Compound; Functional; Remark; Result
film of LaTe (100) (Fm-3m) on Si2CN4 (100) (Aea2); r²SCAN+rVV10; this method failed a lab check: work of separation; work of separation 1.38 J/m²
film of WSi2 (110) (I4/mmm) on Zr2Ni (110) (I4/mcm), lattice match 2; r²SCAN+rVV10; -; "work of separation 4.07 J/m²; shortest distance across 2.72 Å; contact potential 0.832 eV"
Sn-terminated Zr2SnC (0001) (211 MAX type)–Cu3Au (111) interface; r²SCAN+rVV10; -; "work of separation 2.30 J/m²; work of adhesion (at most twice the metal's surface energy) 2.30 J/m²; contact angle 65.5 degrees; spacing 2.34 Å"
film of Mo5Si3 (101) (I4/mcm) on MoO2 (100) (P21/c), lattice match 2; r²SCAN+rVV10; -; "work of separation 2.48 J/m²; shortest distance across 1.74 Å; contact potential 0.183 eV"